First-principles data

| crystal | case | theory | remark | result |
|---|---|---|---|---|
| gaseous TaF2Cl3 | name: trichlorodifluorotantalum | ωB97X-D3(BJ) | - | zero-point energy 0.230 eV; lowest harmonic wavenumber 74 cm-1; highest harmonic wavenumber 678 cm-1 |
| gaseous Fe(CO)2(NO)⁺ | triplet, cation of: dicarbonyl(nitrosyl)iron | ωB97X-D3(BJ) | - | zero-point energy 0.601 eV; lowest harmonic wavenumber 58 cm-1; highest harmonic wavenumber 2322 cm-1 |
| gaseous TaCl3Br2 | name: dibromotrichlorotantalum | ωB97X-D3(BJ) | - | zero-point energy 0.158 eV; lowest harmonic wavenumber 46 cm-1; highest harmonic wavenumber 420 cm-1 |
| gaseous MoCl3(NCMe) | name: (acetonitrile)trichloromolybdenum | ωB97X-D3(BJ) | - | zero-point energy 1.389 eV |
| gaseous CuCl⁻ | doublet, anion of: copper monochloride | ωB97X-D3(BJ) | - | zero-point energy 0.017 eV; harmonic wavenumber 282 cm-1 |
| gaseous TaO2(OH)⁺ | doublet, cation of: hydroxodioxotantalum | ωB97X-D3(BJ) | - | zero-point energy 0.496 eV; lowest harmonic wavenumber 187 cm-1; highest harmonic wavenumber 3852 cm-1 |
| gaseous Ge2H6⁻ | doublet, anion of: digermane | ωB97X-D3(BJ) | the ion is at best metastable | zero-point energy 1.117 eV; lowest harmonic wavenumber 134 cm-1; highest harmonic wavenumber 1992 cm-1 |
| gaseous WO2(OH)⁻ | singlet, anion of: hydroxodioxotungsten | ωB97X-D3(BJ) | - | zero-point energy 0.499 eV; lowest harmonic wavenumber 122 cm-1; highest harmonic wavenumber 3924 cm-1 |
| gaseous NiHF⁺ | doublet, rearranged, cation of: fluorohydridonickel | ωB97X-D3(BJ) | - | zero-point energy 0.294 eV |
| gaseous NbBr | name: niobium monobromide | ωB97X-D3(BJ) | - | zero-point energy 0.018 eV; harmonic wavenumber 286 cm-1 |
| gaseous Ir(CO)2(NO) | name: dicarbonyl(nitrosyl)iridium | ωB97X-D3(BJ) | - | zero-point energy 0.651 eV; lowest harmonic wavenumber 33 cm-1; highest harmonic wavenumber 2189 cm-1 |
| gaseous GeEt3Cl⁻ | doublet, anion of: chlorotriethylgermane | ωB97X-D3(BJ) | the ion is at best metastable | zero-point energy 5.336 eV |
| gaseous NiBr2⁻ | doublet, anion of: nickel dibromide | ωB97X-D3(BJ) | - | zero-point energy 0.041 eV |
| gaseous Nb(NtBu)(OH) | name: (tert-butylimido)(hydroxo)niobium | ωB97X-D3(BJ) | a ground state's spin is unsure | zero-point energy 3.792 eV |
| gaseous CHF2CF2CHF2⁻ | doublet, in loosely held pieces, anion of: 1,1,2,2,3,3-hexafluoropropane | ωB97X-D3(BJ) | the ion is at best metastable | zero-point energy 1.428 eV |
| gaseous IrCp(CO)(PMe3)⁺ | doublet, cation of: carbonyl(cyclopentadienyl)(trimethylphosphine)iridium | ωB97X-D3(BJ) | - | zero-point energy 5.732 eV |
| gaseous iPrCpH | name: 1-isopropylcyclopentadiene | ωB97X-D3(BJ) | - | zero-point energy 4.872 eV |
| gaseous AlBr3(NHMe2)⁺ | doublet, cation of: tribromo(dimethylamine)aluminium | ωB97X-D3(BJ) | - | zero-point energy 2.736 eV |
| gaseous Sn(O)H⁻ | singlet, anion of: hydridooxotin | ωB97X-D3(BJ) | - | zero-point energy 0.170 eV |
| gaseous CF3Br⁺ | doublet, cation of: bromotrifluoromethane | ωB97X-D3(BJ) | a structure keeps a stray imaginary mode | zero-point energy 0.378 eV; highest harmonic wavenumber 1472 cm-1 |
| gaseous SiCl2(CO) | name: carbonyldichlorosilicon | ωB97X-D3(BJ) | - | zero-point energy 0.253 eV; lowest harmonic wavenumber 47 cm-1; highest harmonic wavenumber 2271 cm-1 |
| gaseous SeO(OH)2⁺ | doublet, cation of: dihydroxooxoselenium | ωB97X-D3(BJ) | - | zero-point energy 0.817 eV; lowest harmonic wavenumber 192 cm-1; highest harmonic wavenumber 3723 cm-1 |
| gaseous CHF2CF2⁺ | singlet, cation of: 1,1,2,2-tetrafluoroethyl radical | ωB97X-D3(BJ) | - | zero-point energy 0.932 eV; lowest harmonic wavenumber 30 cm-1; highest harmonic wavenumber 3048 cm-1 |
| gaseous SnF2Cl2⁺ | doublet, cation of: dichlorodifluorotin | ωB97X-D3(BJ) | - | zero-point energy 0.174 eV; lowest harmonic wavenumber 85 cm-1; highest harmonic wavenumber 742 cm-1 |
| gaseous Hf(OtBu)2⁺ | doublet, cation of: bis(tert-butoxo)hafnium | ωB97X-D3(BJ) | - | zero-point energy 6.887 eV |
| gaseous Ru(CO)3(NH3)⁺ | doublet, cation of: amminetricarbonylruthenium | ωB97X-D3(BJ) | - | zero-point energy 1.766 eV |
| gaseous TaOF2⁺ | singlet, cation of: difluorooxotantalum | ωB97X-D3(BJ) | - | zero-point energy 0.207 eV |
| gaseous TaHF3 | name: trifluorohydridotantalum | ωB97X-D3(BJ) | - | zero-point energy 0.343 eV; lowest harmonic wavenumber 147 cm-1; highest harmonic wavenumber 1952 cm-1 |
| gaseous InCl2(SMe) | name: dichloro(methanethiolato)indium | ωB97X-D3(BJ) | - | zero-point energy 1.135 eV; lowest harmonic wavenumber 48 cm-1; highest harmonic wavenumber 3188 cm-1 |
| gaseous Sn(iPr)⁻ | triplet, anion of: isopropyltin | ωB97X-D3(BJ) | - | zero-point energy 2.495 eV |
| gaseous InCl(NH2)⁻ | singlet, anion of: amidochloroindium | ωB97X-D3(BJ) | - | zero-point energy 0.659 eV; lowest harmonic wavenumber 131 cm-1; highest harmonic wavenumber 3636 cm-1 |
| gaseous Ru(C6H6)(C4H6) | name: (benzene)(butadiene)ruthenium | ωB97X-D3(BJ) | - | zero-point energy 5.254 eV |